DFT (PBEsol) gives Pd3Cu3Sn2 (R-3m, No. 166) (under an applied pressure of 4 GPa) a N(E) within ~0.2 eV of EF of 0.300 states/eV per atom. PET-OMAD-S (machine-learned potential) gives Ti3PtSi4 (Pm) (remark: without LO-TO splitting) an ω_max(Γ) of 457 cm-1.